At the r2SCAN+rVV10 level, S substituting for Si at the coincidence interface of C54 TiSi2(001) with two sheets of graphene (one solute atom per 0.59 nm², matched at 1:4 surface cells, rotated by 0.1°, graphene strained by -2.8% and -3.4%, with a the shortest axis and c the longest) (remark: not checked against measurements; an idealized interface, with no sites tried inside the graphene) shows a free-surface segregation energy from a substitutional site in bulk TiSi2 (negative if bound), solute on the TiSi2 fracture surface of -1.81 eV.
At the ωB97M-V/C-PCM//B3LYP-D4 level, the attack of aqueous F⁻, accompanied by NH4⁺, on SiO2 (modeled by the Si(OSiH3)F2-OSiH3 cluster) with rupture of the Si–O bond (with 3 extra waters treated explicitly, 1 mol L⁻¹ preassembled etchant, via an associative path other than the lowest path identified) (remark: this method missed its lab check) shows a maximum Gibbs energy rise from the reactants or any minimum to a later transition state at 25 °C of 59.8 kJ/mol.
At the LDA on r2SCAN+rVV10 geometries level, a free-standing brookite TiO2 nanosheet with (100) faces and 6 cation layers (orientation referred to a 9.2 Å × 5.4 Å × 5.1 Å cell, in-plane strain εxx = εyy = -2%, uncovered faces) (remark: not checked against measurements; these methods wrongly put other TiO2 phases below rutile) shows an energy relative to the bulk rutile (P42/mnm) phase without strain of 352.9 meV per cation and an energy of the equally strained crystal that it was cut from relative to the bulk rutile (P42/mnm) phase without strain of -29.6 meV per cation.
According to HISS, F on O's site in alpha-quartz SiO2 (space group P3221) (net spin 1 μB at charge 0 and 0 μB at charge -1, in a metastable form at charge -1) (remark: one charge is never the lowest (negative U); such values missed their lab check) has a vertical photoluminescence energy for electron capture at charge 0 of 0.35 eV, a vertical photoionisation energy for electron release from charge state -1 of 3.76 eV, a vertical emission energy for radiative capture of a hole by the defect in charge state -1 of 5.21 eV and a vertical valence-band-to-defect transition energy, initial charge 0 of 8.62 eV.